[AM05] B2 PdAl (Pm-3m), +1.12% shear strain between [110] and [001]: softest optical mode frequency at q = 0 (negative if unstable) = 236.9 cm-1
[HSE06+BSE] La4Y2O9 (P3m1, No. 156): n_BSE(589 nm) = 2.167
[rev-vdW-DF2] Cd5ZnS4Te2 (Cm, No. 8): cell volume per atom = 28.2 Å³ per atom
[r2SCAN meta-GGA] RbMgN3O6 (R3, No. 146): cell volume per atom = 12.6 Å³ per atom
[PET-MAD-S 1.6 (machine-learned potential)] TaVGe (Fmmm, No. 69): softest optical mode frequency at q = 0 (negative if unstable) = 97.15 cm-1
[r2SCAN meta-GGA] TbRu2B2 (I4/mmm, No. 139), [110] axis strained uniaxially by -1.5%: softest optical mode frequency at q = 0 (negative if unstable) = 94.20 cm-1
[HSE06 hybrid DFT] Ca3Si5 (P-62m): stiffness matrix element C33 = 99.11 GPa, stiffness matrix element C44 = 38.01 GPa, Poisson's ratio from the Hill-averaged bulk and shear moduli = 0.189, longitudinal sound velocity vl (polycrystalline) = 6.655 km s⁻¹, shear sound speed (polycrystalline) = 4.120 km s⁻¹, elastic-constant Debye temperature TD = 480.6 K
[MACE-MPA-0 (machine-learned potential)] MnCu8 (I4/mmm, No. 139) (remark: not the ground state): Hill-averaged shear modulus GH = 47.30 GPa, modulus of elasticity (Hill average) = 126.4 GPa, stiffness matrix element C11 = 213.8 GPa, stiffness matrix element C12 = 60.73 GPa, stiffness matrix element C13 = 114.8 GPa, stiffness matrix element C33 = 149.5 GPa
[r2SCAN-L] Mg3Pt2Au (P4/mmm, No. 123), under biaxial strain of +0.75% in the (110) plane: density of electronic states g(E) within roughly 0.2 eV on either side of the Fermi level = 0.257 states/eV per atom, elastic strain energy = 0.906 meV/atom, average in-plane normal stress (+ tensile, − compressive) = 1.223 GPa
[RPA@PBEsol] B3 titanium(III) nitride (remark: doubtful: it includes the strain energy of another functional's geometry): relative energy (rocksalt phase = 0) = 391.9 meV/atom
[GGA-PBEsol] CoPdNi4 (P3m1, No. 156): shear sound speed (polycrystalline) = 3.192 km s⁻¹, elastic-constant Debye temperature TD = 474.2 K
[r2SCAN meta-GGA] Be2PN3 (Cmc21), +1.5% uniaxial strain along [001], other dimensions held: calculated VBM–CBM gap = 5.49 eV
[r2SCAN meta-GGA] MgVRh2 (P4/mmm, No. 123): cell volume per atom = 14.3 Å³ per atom
[DFT-LDA] Sn2P2Te5 (P-3m1): softest optical mode frequency at q = 0 (negative if unstable) = -45.18 cm-1
[r2SCAN meta-GGA] ZrMoN (Pmn2_1, No. 31): density of electronic states g(E) within roughly 0.2 eV on either side of the Fermi level = 0.530 states/eV per atom, isotropically averaged Drude plasma energy = 4.249 eV, directionally averaged resistivity–mean free path product = 12.30 10⁻¹⁶ Ω m²
[r2SCAN meta-GGA] Ba4Tl3InAs4 (Cm, No. 8): cell volume per atom = 34.1 Å³ per atom